Simulation summary

| crystal | symmetry | system | theory | remark | result |
|---|---|---|---|---|---|
| Zn₂SiO₄ phase II | - | (001) biaxial strain, ε = -1% | SevenNet-0 (machine-learned potential) | - | E_strained − E_unstrained 0.918 meV per atom; mean in-plane normal stress in the tension-positive convention -1.240 GPa |
| CsAg₃O₂ | P-3m1, #164 | (0001) biaxial strain, ε = -1.6% | PET-OMat-S (machine-learned potential) | - | E_strained − E_unstrained 2.209 meV per atom; mean in-plane normal stress in the tension-positive convention -0.831 GPa |
| InGaSb₂ | P3m1, #156 | (0001) biaxial strain, ε = +2% | PBEsol | - | E_strained − E_unstrained 6.703 meV per atom; mean in-plane normal stress in the tension-positive convention 1.828 GPa |
| orthorhombic SnSe | Pnma, #62 | (100) biaxial strain, ε = -0.8% | LDA | - | E_strained − E_unstrained 0.991 meV per atom; mean in-plane normal stress in the tension-positive convention -0.777 GPa |
| ScCu2InO4 | P-3m1 | +2% uniaxial strain along [1-100], other dimensions held | MACE-MPA-0+D3(BJ) (machine-learned potential) | - | E_strained − E_unstrained 3.063 meV per atom; longitudinal stress in uniaxial tension (+) or compression (−) 3.561 GPa |
| Ge₈SSe₇ | Pm, #6 | +2.4% (001) biaxial strain, out-of-plane dimension fixed | rev-vdW-DF2 | - | E_strained − E_unstrained 7.304 meV per atom; mean in-plane normal stress in the tension-positive convention 2.039 GPa |
| ZrTiN₂O | Cc, #9 | -3% (001) biaxial strain, out-of-plane dimension fixed | PET-OMAD-S+D3(BJ) (machine-learned potential) | - | E_strained − E_unstrained 38.90 meV per atom; mean in-plane normal stress in the tension-positive convention -20.08 GPa |
| CuAlAs₂P₂ | C2, #5 | (001) biaxial strain, ε = -1.5% | PBEsol | - | E_strained − E_unstrained 4.625 meV per atom; mean in-plane normal stress in the tension-positive convention -2.697 GPa |
| ZnSe | - | (001) biaxial strain, ε = -3% | PET-MAD-S 1.6 (machine-learned potential) | - | E_strained − E_unstrained 10.88 meV per atom; mean in-plane normal stress in the tension-positive convention -2.631 GPa |
| Fe2Co2PdNi3 | Pmm2 | +2% biaxial strain in the (001) plane | MACE-MPA-0 (machine-learned potential) | - | E_strained − E_unstrained 6.436 meV per atom; mean in-plane normal stress in the tension-positive convention 3.997 GPa |
| IrCu₃Al₈ | C222, #21 | (001) biaxial strain, ε = +3% | r2SCAN | doubtful | E_strained − E_unstrained 15.57 meV per atom |
| PbSn₄Se₅ | I4/mmm, #139 | (001) biaxial strain, ε = +2.4% | PET-MAD-S 1.6 (machine-learned potential) | - | E_strained − E_unstrained 11.99 meV per atom; mean in-plane normal stress in the tension-positive convention 2.650 GPa |
| PtPd2NiSi4 | Pm | -2.4% biaxial strain in the (001) plane, other dimensions held | PET-OMat-S (machine-learned potential) | - | E_strained − E_unstrained 18.75 meV per atom; mean in-plane normal stress in the tension-positive convention -9.232 GPa |
| Hf₅S₆Se₄ | Cm, #8 | (001) biaxial strain, ε = -3% | PBE+D3(BJ) | doubtful | E_strained − E_unstrained 21.84 meV per atom |
| TlIn₃SbBi₃ | Amm2, #38 | (001) biaxial strain, ε = +1.5% | PBE | - | E_strained − E_unstrained 2.329 meV per atom; mean in-plane normal stress in the tension-positive convention 0.709 GPa |
| ZrSb2 | Fddd | -2.25% biaxial strain in the (100) plane | PBE | doubtful | E_strained − E_unstrained 13.07 meV per atom |
| Zn₂SeTe | Pm, #6 | (001) biaxial strain, ε = -2.25% | r2SCAN | doubtful | E_strained − E_unstrained 10.46 meV per atom |
| W₂MoSi₆ | C222, #21 | (001) biaxial strain, ε = -1% | PBE | - | E_strained − E_unstrained 3.657 meV per atom; mean in-plane normal stress in the tension-positive convention -4.411 GPa |
| TaNbMoP3 | P3m1 | -1% biaxial strain in the (0001) plane | PET-MAD-S 1.6 (machine-learned potential) | - | E_strained − E_unstrained 2.777 meV per atom; mean in-plane normal stress in the tension-positive convention -2.942 GPa |
| TiS₂ | P-3m1, #164 | (0001) biaxial strain, ε = +1.5% | r2SCAN+rVV10 | - | E_strained − E_unstrained 4.373 meV per atom; mean in-plane normal stress in the tension-positive convention 2.646 GPa |
| Se | P3₁21, #152 | uniaxial strain ε = +1% along [11-20] | PET-OMAD-S+D3(BJ) (machine-learned potential) | - | E_strained − E_unstrained -0.163 meV per atom; longitudinal stress in uniaxial tension (+) or compression (−) 0.115 GPa |
| hexagonal Ta₅Si₃ | P6₃/mcm, #193 | +2% (0001) biaxial strain, out-of-plane dimension fixed | PET-OMAD-S (machine-learned potential) | - | E_strained − E_unstrained 19.16 meV per atom; mean in-plane normal stress in the tension-positive convention 9.253 GPa |
| trigonal Te | P3121 | +0.75% biaxial strain in the (0001) plane | PBE+D3(BJ) | - | E_strained − E_unstrained 0.418 meV per atom; mean in-plane normal stress in the tension-positive convention 0.295 GPa |
| WMo₃N₂ | Cm, #8 | (001) biaxial strain, ε = -3% | r2SCAN | doubtful | E_strained − E_unstrained 25.22 meV per atom |